{"compound": "tetragonal RhIr4", "space_group": "I4/m, No. 87", "method": "DFT (r2SCAN)", "bulk elastic modulus [GPa]": 361}
{"compound": "tetragonal In2GeS (110)", "space_group": "I-42d, No. 122", "method": "the study of adsorption in HSE06+D4 (starting from r2SCAN's structures)", "adsorption energy ΔE_C calculated with HSE06+D4 [eV]": 3.96}
{"compound": "tetragonal ordered Mg0.5Cd0.5Se", "space_group": "P-4m2, No. 115", "system": "phosphorus at the selenium position", "method": "the study of a defect (r2SCAN+rVV10, along one configuration coordinate)", "full width at half-maximum (FWHM) of the defect-related PL band at room temperature [eV]": 0.34, "Huang–Rhys parameter S of the defect center": 10.8}
{"compound": "downeyite (SeO2)", "method": "G0W0 with the Bethe-Salpeter equation (from r2SCAN)", "lowest zero-momentum exciton energy EX (G0W0/BSE) [eV]": 5.08, "calculated exciton binding energy Eb accounted for in the optical band gap [eV]": 1.02}
{"compound": "MgTe2", "space_group": "P-3m1", "method": "vdW-DF3-opt2", "calculated E_gap [eV]": 0.00}
{"compound": "monoclinic RbV3O8 (001)", "space_group": "P21/m, No. 11", "method": "DFT (r2SCAN)", "E_vac − E_VBM [eV]": 6.07}
{"compound": "hexagonal HfVN2", "space_group": "P63/mmc, No. 194", "method": "DFT (r2SCAN)", "remark": "the magnetic order is undecided", "largest atomic magnetic moment [Bohr magnetons]": 1.62, "magnetization [T]": 0.00}
{"compound": "monoclinic LiLuW2O8", "space_group": "P2/c, No. 13", "method": "DFT (r2SCAN)", "elongation of the Wulff shape": 1.323, "equilibrium morphology flatness": 1.16, "Wulff area fraction of the main facet family [%]": 29, "Wulff-averaged surface energy [J/m^2]": 0.65, "E_form (5 nm NP) [eV per atom]": -2.672, "ECS sphericity": 0.89}